{"compound": "amorphous In₃GaZn₂O₈ capped with amorphous Al₂O₃", "system": "Zn atom (bonded to 4 O at 1.92 to 2.26 Å; 2.6 Å from the defect's centre; 0.9 Å into the amorphous In3GaZn2O8 from the interface) at an O vacancy (charge +2; 0.4 Å into the amorphous Al2O3 from the interface) in a stack", "method": "r2SCAN ΔSCF on HSE06 geometries", "remark": "atoms' shifts narrowly missed their lab check; one small model of the interface; includes a wider rearrangement of the stack", "Zn 2p chemical shift from the average binding energy in the bulk-like region of the amorphous In₃GaZn₂O₈ in the absence of the defect [eV]": 0.99}
{"compound": "self-trapped holes (a peroxide at charge +2) in amorphous Ga-Zn oxide (Ga:Zn = 1:1)", "system": "on atoms within a few Å of an O site at the VBM, initially bonded to Ga (1.85 Å), Zn (1.92 Å) and Zn (2.04 Å), E_F at the CBM, relative to the pristine film", "method": "DD-PBE0", "remark": "a learned potential made the glass; not checked against measurements, and a related check on crystals missed; a single hole may be bound too weakly; one site in one model; a lower form of another sort isn't counted", "energy of formation for charge state +1 [eV]": 3.48}
{"compound": "ordered inverse spinel zinc orthostannate", "space_group": "P4₁22", "system": "Au interstitial", "method": "r2SCAN with HSE06 band edges", "remark": "a lower state may be missing; the guest may have taken a host atom's site; spin-orbit coupling matters here, and is left out; less sure for a partly filled d or f shell; an unsure finite-size correction; the host's gap may be too narrow", "(+3/+4) CTL above the VBM [eV]": 0.89, "(+3/+4) CTL below the CBM [eV]": 2.38, "(+1/+3) CTL above the VBM [eV]": 0.97, "(+1/+3) CTL below the CBM [eV]": 2.30}
{"compound": "surface reaction CH₃CH₂I_ads → CH₃CHI_ads + H_ads on Ir(111) with 7.8 × 10¹⁴ cm⁻² of preadsorbed CO", "system": "slab cell with a surface area of 1.03 nm²", "method": "optB88-vdW//rev-vdW-DF2", "remark": "the same calculation in rev-vdW-DF2 missed its lab check on clean surfaces' barriers; the barrier may be too high, as the path starts above the reactants' lowest state; the layer rearranges into a higher form than its reference, and a lower one may exist", "E_TS − E(gas-phase reactant) [eV]": 0.83, "change in apparent activation energy relative to the clean surface, both measured from the gas phase [eV]": 1.14}
{"compound": "(2×1)-reconstructed bare diamond(100) surface with unbuckled dimers", "system": "surface C atom (bonded to H and 3 C; 0.1 Å above the adsorbate-free surface's top heavy atom) beside reacted acetic acid (split into C2H3O2 (on C) and H (on C)), adsorbed at an areal density of 0.99/nm²", "method": "r2SCAN on r2SCAN+rVV10 geometries", "remark": "other products may be lower", "Bader atomic charge q(C) in the electronic ground state [e]": 0.00, "C Bader charge (core-hole state, incl. hole charge) [e]": -0.99}
{"compound": "product complex for the gas-phase abstraction reaction Al(CH₃)₃ + NH₂ → Al(CH₂)(CH₃)₂ + NH₃", "system": "multiplicity: doublet", "method": "r2SCAN-D4//ωB97X-D3(BJ)", "remark": "not checked against measurements", "relative enthalpy at 298 K (vs. separated reactants) [kJ mol⁻¹]": -133.3}
{"compound": "A-lanthanum oxide", "system": "La-site Fe, q = +1, S = 3, approx. Cs point group", "method": "DD-PBE0 on HSE06 geometries", "total net spin on iron atoms [electrons]": 4.16, "total net spin on lanthanum atoms [electrons]": 0.02, "total net spin on oxygen atoms [electrons]": 1.81}
{"compound": "RuTi", "space_group": "Pm-3m", "system": "Mn on Ti's site", "method": "PBEsol on r2SCAN geometries", "remark": "not checked against measurements; may not be converged with the cell's size", "solution energy of Mn relative to bulk Mn and bulk Ti [eV]": 1.76}
{"compound": "hafnium disilicide (HfSi₂)", "space_group": "Cmcm", "system": "freestanding 0.47 nm (110) film, atomic layers: 8, termination: Si on both faces, as-cut spacing to next Si layer: 0.38 Å, temperature: 300 K, transport direction: [001]", "method": "PBEsol on rescaled r2SCAN geometries", "remark": "not checked against measurements", "ballistic conductance per unit width G/W [G₀/nm]": 4.47, "ballistic conductance normalised to cross-sectional area [×10¹⁵ S/m²]": 0.736, "ratio of ballistic conductance per cross-sectional area to that of the bulk": 1.75, "CRTA conductivity divided by the bulk value at identical τ": 1.33}
{"compound": "the aqueous cleavage of the Si-H bond of Si(SiH3)2F-H (a cluster model of silicon) by water (helped by H3PO4)", "system": "3 further explicit waters, etchant at 1 mol/L, associative path", "method": "ωB97M-V/C-PCM//B3LYP-D4", "remark": "this method missed its lab check; the change with temperature is unreliable", "log₁₀(k_TST/s⁻¹) per bond (80 °C, [etchant] = 1 M)": -2.2, "log₁₀(k_TST/s⁻¹) per bond (160 °C, [etchant] = 1 M)": -1.2}
{"compound": "bare monoclinic ZrO2(-111)", "system": "ordered monolayer of the thiol C6H5F9S (R-SH → RS* + H*, R = 1H,1H,2H,2H-perfluorohexyl, H* on a surface anion)", "method": "optB88-vdW on rev-vdW-DF2 geometries", "remark": "not checked against measurements; a small difference, which magnifies errors; at one density or more, protons moved, so the layer isn't quite the equation's product", "reaction energy per additional molecule as coverage goes from 2.25 to 3.38 nm⁻² (negative if favourable) [eV]": -1.5}
{"compound": "a-InGaO (In:Ga = 1:5)", "system": "O atom (neighbours Ga at 1.96 Å (which has 4 O), Ga at 1.97 Å (4 O), In at 2.18 Å (5 O), In at 2.38 Å (6 O); 2.25 Å from the defect) at an O vacancy (charge +2; the missing O was bonded to 1 In and 2 Ga; nearest metals Ga at 2.1 Å, In at 2.3 Å, Ga at 3.1 Å, Ga at 3.5 Å and In at 3.6 Å)", "method": "HSE06 ΔSCF on r2SCAN geometries", "remark": "not checked against measurements; a learned potential made the glass; without the cell's charged background, about 0.2 eV higher per unit of positive charge", "O 1s XPS binding energy shift vs. the mean over O atoms in the defect-free film [eV]": 1.16}
{"compound": "a-SiO₂ after densification", "system": "reaction Si-O + NH3 → Si-NH2 + H-O of one molecule with one Si-O bond, for one representative 1.62 Å Si–O bond, attacked Si coordinated by 4 O, leaving O by 2 Si, Si–O–Si angle 137°", "method": "PBE0-D3(BJ) on r2SCAN+rVV10 geometries", "remark": "the same calculation in r2SCAN+rVV10 missed its lab check on reaction energies; the glass is a bond-switching model; other bonds change too; the attacked bond doesn't fully break", "ΔE_rxn (vs. free molecule + empty glass, negative = favourable) [eV]": 1.45}
{"compound": "Ru(cymene)(tmm) adsorbed on Ru(0001) precovered with 3.8 NH per nm²", "system": "1.59 nm² cell, cymene: p-cymene, tmm: trimethylenemethane", "method": "rev-vdW-DF2", "Bader charge on the adsorbate (net) [e]": -0.19, "work function shift upon adsorption [eV]": -0.53, "maximum harmonic vibrational wavenumber of the adsorbate [1/cm]": 3120}
{"compound": "4H-SiC", "space_group": "P63mc", "system": "Sc on Si's site next to a vacancy of C, 4H polytype, charge +1, on the C site with 4 Si at 1.88 to 1.90 Å and the Si site with 4 C at 1.88 to 1.89 Å", "method": "DFT (r2SCAN)", "remark": "such values missed their lab check; the frozen core may make Si's shifts 10 to 20% too large", "initial-state Si 2p core-level shift (CLS) in binding energy vs. pristine bulk, mean over 3 atoms 2.4 Å from the defect centre [eV]": 0.99, "initial-state Si 2p core-level shift (CLS) in binding energy vs. pristine bulk, mean over 2 atoms 3.3 Å from the defect centre [eV]": 0.22}
{"compound": "[Cu(C₃H₄N₂)₂(OH)(H₂O)₂]⁺ in aqueous solution", "system": "square pyramidal, doublet, ligand bound by 2 ring N, protonated at ring N ×2; ligand, in any protonation state: pyrazole", "method": "ωB97M-V/SMD//B3LYP-D4 with no outer waters", "IAO charge on Cu [e]": 1.37, "mean intrinsic atomic orbital charge per pyrazole ligand [e]": 0.12, "IAO group charge averaged over the water ligands [e]": 0.07, "partial charge on the hydroxide ligand from intrinsic atomic orbital analysis [e]": -0.75, "most positive IAO partial charge among the hydrogen atoms [e]": 0.434, "Cu spin population": 0.71}